Crystal & Space group & experimental value & Theory & Remark & Formation energy per atom [eV/atom] \\
\hline
sodium hydroselenide & Cc, monoclinic & NaHSe (phase not stated): formation enthalpy = -27.8 kcal/mol (298 K) & r²SCAN & doubtful: it relaxed to a cell whose proportions differ from the given one's by over 8% & -0.70 \\
Ca1 Mg1 O6 Sn2 & Pmn21, orthorhombic & - & GGA-PBEsol & - & -2.24 \\